First-principles data

Bis(cyclopentadienyl)ruthenium adsorbed on a full inhibitor layer of bis(dimethylamino)dimethylsilane (bound by SiMe2(NMe2)2 + H* → SiC4H12N* + C2H7N; 0.7 per nm²) on methylated amorphous SiO2 (a model of SiOCH), with 2.8 Si-CH3 and 1.4 OH per nm² (1.45 nm² cell) was studied in r2SCAN+rVV10 (remark: not checked against measurements; one patch of a glass that a learned potential made; the slab may have a lower form), where its molecular ΔE_ads (negative for binding) equals -0.62 eV.